the third intermediate in the aqueous cleavage of the Hf-O bond of Hf(OH)3-OTi(OH)3 (a cluster model of doped or mixed HfO2) by H2O2 (keeping its O-O bond), 3 further explicit waters, etchant at 1 mol/L, a path on which the metal first binds the new group; at this point: with the bond whole and a new group other than water on the metal; ωB97M-V/SMD//B3LYP-D4; Hf-O Wiberg bond order (bond to the leaving group) 0.42; intrinsic atomic orbital charge on the central Hf 1.70 e; intrinsic atomic orbital charge on the leaving O -0.81 e
fourth transition state in the aqueous cleavage of the Hf-O bond of HfF3-OHf(OH)3 (a cluster model of HfO2) by H2O2 (keeping its O-O bond), 3 further explicit waters, etchant at 1 mol/L, a path on which the metal first binds the new group; at this point: Hf-O breaks; ωB97M-V/SMD//B3LYP-D4; Hf-O Wiberg bond order (bond to the leaving group) 0.10; intrinsic atomic orbital charge on the central Hf 1.87 e; intrinsic atomic orbital charge on the leaving O -0.82 e